Simulation summary

We ran r2SCAN on ErCuAs2 (space group P4/nmm, no. 129) and found that its normalized first moment of the occupied As 4p projected density of states about EF is -3.37 eV.
We ran r2SCAN on CaPdAu6 (space group P4/mmm, no. 123) and found that its reflectance at 450 nm is 51 %, its reflectance at 550 nm is 54 %, its reflectance at 633 nm is 62 % and its reflectance at 650 nm is 65 %.